{"formula": "amorphous HfO2 with 6.7 OH per nm²", "case": "reaction [C4H9O3P]H* + HfCp(NMe2)3 → [C4H9O3P]Hf(C5H5)(NMe2)2* + HNMe2 (HfCp(NMe2)3 = (cyclopentadienyl)tris(dimethylamido)hafnium) at a full inhibitor layer of butylphosphonic acid (bound by BuPO3H2 + OH* → PC4H10O3* + H2O; 3.3 per nm²), less one molecule per cell,, 1.19 nm² cell", "xc": "rev-vdW-DF2//r2SCAN+rVV10", "remark": "not checked against measurements; from a constrained structure, not a true saddle; one patch of a glass that a learned potential made", "transition-state level, with the zero of energy at the separated reactants [eV]": -0.58, "activation energy from the adsorbed state [eV]": 0.48}
{"formula": "amorphous HfAl2O5", "case": "one H2O molecule, at one cell's bottleneck, centred 1.72 Å from the nearest atom of the undisturbed glass, closest contact H to O 1.45 Å", "xc": "r2SCAN+rVV10", "remark": "not checked against measurements; a learned potential made the glass; bonds of the glass change; for the intact gas, which may also react with the glass; the gas reacts beyond the saddle", "permeation activation energy EP (maximum along the most favorable pathway through the glass, measured from the free gas) [eV]": 1.95, "Ea for diffusion (highest transition state on the easiest route through the glass vs. the most stable site) [eV]": 3.00, "zero-point energy correction to the permeation barrier [eV]": 0.12}
{"formula": "aqueous cleavage of the Si-O bond of SiF2-O in the ring SiF2O(SiH2O)3 (a cluster model of SiO2) by HF with H3O⁺", "case": "3 more waters included explicitly, 1 mol dm⁻³ etchant with its components already associated, proceeds associatively", "xc": "ωB97M-V/SMD//B3LYP-D4", "remark": "this method missed its lab check", "largest free energy barrier at 25 °C measured from the reactants or any preceding minimum [kJ mol⁻¹]": 53.0, "base-10 logarithm of the per-bond Eyring rate in s⁻¹ at 25 °C and a pre-associated etchant concentration of 1 mol L⁻¹": 3.5}
{"formula": "the aqueous cleavage of the Si-H bond of Si(SiH3)3-H (a cluster model of silicon) by water (helped by HF)", "case": "3 further explicit waters, etchant at 1 mol/L, an alternative to the lowest path found, direct path with no adduct", "xc": "LC-ωPBE-D3(BJ)/SMD//B3LYP-D4", "remark": "this method missed its lab check", "largest free energy barrier at 25 °C measured from the reactants or any preceding minimum [kJ mol⁻¹]": 147.0}
{"formula": "bare amorphous InGaZnO4", "case": "Cl atom (bonded to Zr, and to In of the surface) of intact adsorbed ZrCl4, coverage 0.86 per nm²", "xc": "HSE06 ΔSCF on r2SCAN+rVV10 geometries", "remark": "not checked against measurements; one small patch, and a learned potential made the glass", "Cl 2p3/2 core-electron binding energy shift (ΔCEBE) relative to Cl bound to Zr in an isolated ZrCl4 molecule [eV]": -1.20}
{"formula": "isolated Ru adatom on Cu(111) with 25% Ga in the top layer", "xc": "transition-state theory on PBEsol with r2SCAN+rVV10's prefactor", "remark": "not checked against measurements; the added element's arrangement is assumed; only a scale, as the barrier is under 3 kT", "adatom hop rate per path along the easy diffusion direction at 250 °C [s⁻¹]": 1.6e+11, "adatom hop rate per path along the easy diffusion direction at 400 °C [s⁻¹]": 2.9e+11}
{"formula": "nitrogen-on-oxygen substitutional defect in amorphous indium-gallium-zinc oxide (In:Ga:Zn molar ratio of 1:4:1)", "case": "at an O position whose bonds measured 1.81 and 1.91 Å to Ga and 2.12 Å to In before the defect was introduced", "xc": "HSE06 (relaxed in HSE06)", "remark": "a learned potential made the glass; not checked against measurements, and a related check on crystals missed; one site in one model", "effective electron–electron correlation energy U [eV]": -0.25}
{"formula": "non-crystalline In–Ga–Zn oxide with [In]:[Ga]:[Zn] = 4:1:1", "case": "Zn atom (bonded to 5 O; 3.89 Å from the defect) at interstitial H (charge -1; as H on metal; nearest metals Zn at 1.7 Å, Ga at 1.7 Å, Zn at 2.3 Å, Zn at 2.7 Å and Ga at 3.1 Å)", "xc": "LAK on r2SCAN geometries", "remark": "such values missed their lab check; a learned potential made the glass; usually not the lowest form at this charge", "⁶⁷Zn quadrupolar coupling constant C_Q [MHz]": -22.1}